Computed values

compound & system & method & remark & result \\
\hline
(101)-oriented α-cristobalite SiO2 with a single-silanol surface concentration of 4.9 × 10¹⁴ cm⁻² & C atom (in a molecule with no bond to the surface; bonded to 3 H and C; one of 2 alike) of intact adsorbed SiHMe(OEt)2, surface coverage 0.61 nm⁻² & r2SCAN+rVV10 & - & bond length C-H 1.09 Å; bond length C-C 1.51 Å; height above the adsorbate-free surface's top heavy atom 1.7 Å \\
Al2O3 (amorphous, 7.2 surface OH per nm²) & C atom (in a molecule with no bond to the surface; bonded to H, N and 2 C; one of 2 alike) of intact adsorbed SiH3(NiPr2), surface coverage 0.90 nm⁻² & r2SCAN+rVV10 & one small patch, and a learned potential made the glass; the surface is metastable, as it has a lower form & bond length C-H 1.09 Å; bond length C-N 1.50 Å; shortest bond length C-C 1.52 Å; longest bond length C-C 1.53 Å; height above the adsorbate-free surface's top heavy atom 0.6 Å \\
hydroxylated wurtzite ZnO(0001), with 5.6 bridging OH per nm² & C atom (in C9H21O3Ti; bonded to H, O and 2 C; C-O 1.43 Å, C-C 1.52 Å) of the adsorbed product of the step O-H* + Ti(OiPr)4 → O-Ti(OiPr)3* + iPrOH, coverage 0.92 per nm² & r2SCAN+rVV10 & the slab has an unscreened polarization field; the product may have lower forms & bond length C-H 1.11 Å; height above the adsorbate-free surface's top heavy atom 1.4 Å \\
Mo(110), with half a layer of O in threefold hollows (2×1) & C atom (in C3H7O; bonded to 3 H and C; one of 2 alike) of reacted Ti(OiPr)4 (split into C9H21O3Ti (on Mo and O) and C3H7O (on Mo)), coverage 0.55 per nm² & r2SCAN+rVV10 & other products may be lower & bond length C-H 1.09 Å; bond length C-C 1.51 Å; height above the adsorbate-free surface's top heavy atom 2.2 Å \\